{"compound": "MoGeSi", "space_group": "No. 123", "method": "PET-OMat-S (machine-learned potential)", "modulus of rigidity (Hill average) [GPa]": 141.7, "E_VRH [GPa]": 335.5, "c11 [GPa]": 326.6, "c12 [GPa]": 112.3, "c13 [GPa]": 81.10, "c33 [GPa]": 389.2}
{"compound": "V5Pt4Ni", "space_group": "No. 123", "method": "PET-OMat-S (machine-learned potential)", "modulus of rigidity (Hill average) [GPa]": 120.1, "E_VRH [GPa]": 305.9, "c11 [GPa]": 467.9, "c12 [GPa]": 70.52, "c13 [GPa]": 152.1, "c33 [GPa]": 342.6}
{"compound": "Hf4CuGa", "space_group": "No. 124", "method": "PET-OMat-S (machine-learned potential)", "modulus of rigidity (Hill average) [GPa]": 28.91, "E_VRH [GPa]": 79.79, "c11 [GPa]": 153.7, "c12 [GPa]": 94.52, "c13 [GPa]": 92.41, "c33 [GPa]": 134.3}
{"compound": "Mn2CoB2", "space_group": "No. 65", "method": "MACE-MPA-0 (machine-learned potential)", "modulus of rigidity (Hill average) [GPa]": 161.2, "E_VRH [GPa]": 371.2, "Poisson's ratio from the Hill-averaged bulk and shear moduli": 0.151}
{"compound": "wurtzite CdO", "space_group": "P63mc", "method": "DFT (PBEsol)", "modulus of rigidity (Hill average) [GPa]": 16.11, "E_VRH [GPa]": 45.91, "c11 [GPa]": 137.5, "c12 [GPa]": 105.2, "c13 [GPa]": 91.23, "c33 [GPa]": 101.6}
{"compound": "Ta2VFe", "space_group": "No. 123", "method": "PET-OMat-S (machine-learned potential)", "modulus of rigidity (Hill average) [GPa]": 65.96, "E_VRH [GPa]": 177.7, "c11 [GPa]": 269.7, "c12 [GPa]": 160.0, "c13 [GPa]": 145.7, "c33 [GPa]": 303.3}
{"compound": "Y2C3N6", "space_group": "C2/m", "method": "DFT (r2SCAN)", "modulus of rigidity (Hill average) [GPa]": 46.65, "E_VRH [GPa]": 122.6, "Poisson's ratio from the Hill-averaged bulk and shear moduli": 0.314, "isotropic aggregate VP [km/s]": 6.981, "shear sound speed (polycrystalline) [km/s]": 3.636, "Debye characteristic temperature from elastic data [K]": 518.6}
{"compound": "In4Al3P5Sb2", "space_group": "Cm", "method": "PET-OMat-S (machine-learned potential)", "modulus of rigidity (Hill average) [GPa]": 30.80, "E_VRH [GPa]": 78.36, "Poisson's ratio from the Hill-averaged bulk and shear moduli": 0.272, "empirical Vickers hardness estimate [GPa]": 4.651}
{"compound": "Ru4FeIr4", "space_group": "No. 139", "method": "PET-OMat-S (machine-learned potential)", "modulus of rigidity (Hill average) [GPa]": 204.4, "E_VRH [GPa]": 461.2, "c11 [GPa]": 508.9, "c12 [GPa]": 1.58, "c13 [GPa]": 109.7, "c33 [GPa]": 401.1}
{"compound": "Y16Sc3Al5O36", "space_group": "No. 1", "method": "MACE-MPA-0+D3(BJ) (machine-learned potential)", "modulus of rigidity (Hill average) [GPa]": 55.42, "E_VRH [GPa]": 143.8, "highest Γ-point phonon frequency of the simulation cell [1/cm]": 857.8, "energy of mixing ΔE_mix (reference states: Y4Al2O9 and Y4Sc2O9, both in space group P21/c) [meV/atom]": 14.83, "Poisson's ratio from the Hill-averaged bulk and shear moduli": 0.297, "isotropic aggregate VP [km/s]": 6.573}
{"compound": "NiCuAg5Zn", "space_group": "No. 47", "method": "MACE-MPA-0 (machine-learned potential)", "modulus of rigidity (Hill average) [GPa]": 29.45, "E_VRH [GPa]": 80.01, "highest Γ-point phonon frequency of the simulation cell [1/cm]": 173.1, "energy of mixing ΔE_mix (reference states: NiCu6Zn and NiAg6Zn, both in space group P4/mmm) [meV/atom]": 34.95, "Poisson's ratio from the Hill-averaged bulk and shear moduli": 0.358, "isotropic aggregate VP [km/s]": 3.754}
{"compound": "NiCuAl4", "space_group": "No. 164", "method": "MACE-MPA-0 (machine-learned potential)", "modulus of rigidity (Hill average) [GPa]": 33.70, "E_VRH [GPa]": 90.67, "c11 [GPa]": 121.8, "c12 [GPa]": 77.09, "c13 [GPa]": 72.03, "c33 [GPa]": 215.6}